Simulation summary

Q: What does r2SCAN meta-GGA give for Mg<sub>Zn</sub> (site 1 of 3) in trigonal TiNi<sub>3</sub>Zn<sub>2</sub> (P-3m1, #164) (site fraction 1/12)?
A: The a is 4.103 Å, the cell parameter along the c axis is 10.01 Å, the average distance from the impurity site to the 8 nearest atoms is 2.543 Å and the relative variation of the volume per atom is 0.924 %.

Q: What does DFT (PBEsol) give for hexagonal Ta<sub>2</sub>MoN<sub>3</sub>(10-10) (P-62m, #189) (slab thickness = 13.4 Å)?
A: The specific surface energy is 2.97 J m-2.

Task: estimate the r2SCAN meta-GGA result for Se<sub>P</sub> in orthorhombic B<sub>4</sub>N<sub>3</sub>P (Amm2, #38) (site fraction 1/8).
Answer: a 2.736 Å, lattice parameter b 5.548 Å, cell parameter along the c axis 7.797 Å, average distance from the impurity site to the 4 nearest atoms 1.901 Å and relative variation of the volume per atom 0.687 %

Q: What does HSE12 give for tetragonal TaCo<sub>4</sub>Al<sub>3</sub>(100) (I4/mmm, #139) (slab thickness = 6.1 Å)?
A: The calculated band gap is 0.00 eV.

Q: What does DFT (PBEsol) give for Sn substituting for S (site 1 of 3) in Cu2HgSiS4 (Pmn21) (1 in 16)?
A: The substitution energy E<sub>sub</sub> is 2.26 eV.

Task: estimate the DFT (PBEsol) result for monoclinic Ba<sub>4</sub>SrCaO<sub>6</sub> (C2/m, #12).
Answer: Hill shear modulus 42.42 GPa, polycrystalline Young's modulus (Hill) 108.4 GPa, frequency of the highest optical mode at Γ in the computed cell 406.5 cm-1, Poisson's ratio (Voigt–Reuss–Hill average) 0.278, polycrystalline P-wave velocity 4.925 km s⁻¹ and polycrystalline shear wave velocity 2.731 km s⁻¹

Task: estimate the r2SCAN meta-GGA result for Ga substituting for Zn (site 1 of 2) in Ag6Zn6Sn (C2/m) (1 in 12).
Answer: N(E) within ~0.4 eV of E<sub>F</sub> 0.237 states/eV per atom

Q: What does DFT (PBEsol) give for monoclinic Ti<sub>4</sub>CO<sub>5</sub> (C2/m, #12)?
A: The softest optical mode frequency at q = 0 (negative if unstable) is 113.8 cm-1.

Q: What does HSEsol give for the (010) surface of TaNi4Ga (C2/m) (15.5 Å film)?
A: The N(E) within ~0.2 eV of E<sub>F</sub> is 0.411 states/eV per atom.

Task: estimate the r2SCAN+SOC result for monoclinic Ti<sub>3</sub>InN(100) (C2/m, #12) (slab thickness = 4.4 Å).
Answer: N(E) within ~0.2 eV of E<sub>F</sub> 0.975 states/eV per atom

Q: What does DFT (PBEsol) give for trigonal SrVZnF<sub>6</sub> (P312, #149)?
A: The Hill shear modulus is 21.87 GPa, the polycrystalline Young's modulus (Hill) is 59.55 GPa, the single-crystal elastic constant C11 is 103.6 GPa, the single-crystal elastic constant C12 is 66.54 GPa, the single-crystal elastic constant C13 is 59.57 GPa and the single-crystal elastic constant C33 is 78.37 GPa.

Q: What does DFT (PBEsol) give for Pt substituting for Pd (site 1 of 4) in Fe2CoPd9 (P4/mmm) (1 in 36)?
A: The N(E) within ~0.4 eV of E<sub>F</sub> is 1.140 states/eV per atom, the DOS spin polarization near E<sub>F</sub> is -53.00 %, the net spin magnetic moment per cell is 45.76 Bohr magnetons and the maximum site-projected spin moment is 3.288 Bohr magnetons.

Task: estimate the DFT (PBEsol) result for Ti<sub>Co</sub><sup>0</sup> in cubic Ti<sub>2</sub>CrCo (Fm-3m, #225) (32-atom host supercell).
Answer: average outward movement of the atoms coordinating the defect site 0.079 Å and largest displacement of a host atom 0.079 Å

Q: What does HSE12s give for a (100)-cut slab of TlCu<sub>3</sub>Se<sub>2</sub> (approximately 14 Å thick)?
A: The EA is 3.66 eV.

Q: What does rVV10 give for monoclinic HfZr<sub>3</sub>Se<sub>4</sub>Te<sub>4</sub> (Cm, #8)?
A: The N(E) within ~0.4 eV of E<sub>F</sub> is 0.251 states/eV per atom.

Task: estimate the r2SCAN meta-GGA result for Mo<sub>Sc</sub> in rhombohedral Sc<sub>2</sub>SbSe (R-3m, #166) (site fraction 1/14).
Answer: N(E) within ~0.4 eV of E<sub>F</sub> 0.441 states/eV per atom